First-principles data

[HSE06-D3(BJ)//r2SCAN+rVV10 with a ωB97M-V cluster correction] Si(111) capped by a monolayer of H, one on each topmost Si, etch step (*Si)3SiCl + Cl2(g) → (*Si)2SiCl2 + *SiCl (Cl2 breaking the Si-Si back bond), 1.15 nm² cell (remark: r2SCAN+rVV10 missed its lab check on barriers; a lower path may exist): reaction barrier with respect to the adsorbed reactant = 1.49 eV, transition-state energy vs. reactants at infinite separation = 1.25 eV, max_(i<j) (E_j − E_i) along the reaction path = 1.49 eV
[rev-vdW-DF2 with spin-orbit coupling] bilayer of α-In2Se3-type In2S3 (fourfold side down) in AbBcA CaAbC stacking, sites lettered from the bottom, anions in capitals (remark: not checked against measurements; rough, as the gap is nearly or fully closed; a layer's own planes slip at some shifts, so it may keep its form only by symmetry): valence-band maximum (VBM) aligned to the vacuum above the slab (at a fraction 0.29 of the Γ→M line) = -7.186 eV, layer-resolved VBM weight (layer 1, numbered bottom to top) = 0.00 %, layer-resolved VBM weight (layer 2, numbered bottom to top) = 100 %, CBM energy at the Γ point referenced to the top-surface vacuum level = -7.184 eV, CBM weight on layer 1 from the bottom = 91 %, CBM weight on layer 2 from the bottom = 9 %
[LDA on rescaled PBEsol geometries] Ag in Fm-3m, kink in the step along [011] on the (100) surface, unreconstructed, from the vicinal (29 -5 3) surface with kinks 11.5 Å apart and terraces 10.4 Å wide (remark: the same calculation in r2SCAN+rVV10 missed its lab check; not converged with the slab's thickness or the k-mesh): E_kink = 107 meV, estimated mean kink–kink distance for noninteracting thermal kinks at T = 25 °C = 9.6 nm, estimated mean kink–kink distance for noninteracting thermal kinks at T = 200 °C = 2.3 nm, estimated mean kink–kink distance for noninteracting thermal kinks at T = 400 °C = 1.2 nm
[ωB97M-V//ωB97X-D3(BJ)] the gas-phase dissociation S(OH)(OiPr)⁺ → S(OH) + OiPr⁺ (rearranged) (remark: not checked against measurements): energy change on dissociation at 0 K = 0.29 eV
[ωB97M-V/SMD//B3LYP-D4] HO₂⁻ oxidation of the silicon–hydrogen bond of Si(OH)₃-H in aqueous medium, 3 further explicit waters, etchant at 1 mol/L, multistep oxidation (remark: this method missed its lab check; probably too high, as this functional overestimates saddles with a long O-O bond): gas-phase electronic term ΔE‡_gas of the Gibbs energy of activation at 25 °C = 64.9 kJ mol⁻¹, continuum solvation component of the Gibbs free energy barrier at 25 °C = 7.4 kJ mol⁻¹, ΔZPVE term in ΔG‡ (25 °C) = -7.7 kJ mol⁻¹, thermal enthalpy term ΔH‡_therm of the Gibbs energy of activation at 25 °C = 0.6 kJ mol⁻¹, entropy correction (-TΔS) to the Gibbs activation energy at 25 °C = 0.0 kJ mol⁻¹
[HSE06] fluorine incorporated in place of oxygen in an amorphous In-Ga-O network (In-to-Ga ratio of 1 to 5), at an O site originally bonded to Ga at 1.85 Å, Ga at 1.85 Å, Ga at 1.89 Å (remark: a learned potential made the glass; not checked against measurements; one site in one model; the ion has left its site, so it's more like an interstitial near a neutral vacancy): (+/−) charge transition level below the CBM = -0.33 eV
[PBEsol] Co replacing Ti at the (011) twin boundary in C54-phase TiSi₂, one solute atom per 1.13 nm², with a the shortest axis and c the longest (remark: not checked against measurements): minimum segregation energy over all sites, relative to a substitutional site in bulk TiSi₂ (negative if bound) = 0.04 eV
[r2SCAN+rVV10//rev-vdW-DF2] *CH₃CH₂CHC → *CH₃CHCHC + *H on Al₃Ti(110) (Al-terminated) (remark: the same calculation in rev-vdW-DF2 missed its lab check): energy barrier for the surface reaction from the adsorbed initial state = 1.33 eV
[transition-state theory on rev-vdW-DF2//r2SCAN+rVV10] HfO₂(1̄11) (monoclinic, chlorinated, terminal Cl 2.3/nm², bridging Cl 6.9/nm²), bis(ethylcyclopentadienyl)ruthenium adsorbed, 1.31 nm² cell, gas at 10 Pa (remark: not checked against measurements; includes the strain of a crowded layer): log10 of the equilibrium fractional coverage of the molecular (non-dissociated) precursor state at 250 °C, ignoring its reactions = -8.3
[optB88-vdW//rev-vdW-DF2] surface reaction NH₂NH_ads → NH₂_ads + NH_ads over Ir(211) (remark: not checked against measurements): energy of reaction with all species adsorbed separately = -1.82 eV
[rev-vdW-DF2] a 5-atom Al cluster on bare α-Al2O3(0001), lowest form found, unreacted with the surface (remark: the same calculation in r2SCAN+rVV10 missed its lab check): island binding energy per atom with respect to well-separated adatoms (> 0 if bound) = 0.38 eV, detachment energy of one atom to an isolated adatom = 0.68 eV, formation energy per atom with respect to bulk metal = 0.34 eV, average energy per atom needed to remove all atoms of the cluster from the surface to vacuum as free atoms = 3.00 eV, E_frag (3 + 2 atoms, fragments adsorbed) = 1.35 eV
[HSE06 on r2SCAN geometries] Ga-substituted 4H-SiC (P63mc, 2.08% of Si atoms replaced, dopant density 1.0×10²¹ cm⁻³), periodic array of neutral dopants, site beside 4 C (hexagonal), at the undoped r2SCAN lattice, site symmetry 3m, no spin-orbit coupling (remark: not checked against measurements; another form is close in energy, and other methods may prefer it): energy of the VBM above the Fermi level for the undoped host at the same hole concentration, assuming rigid bands = 0.169 eV, rigid-band density of states at the Fermi level of the undoped host at the same hole concentration = 9e+21 per eV per cm³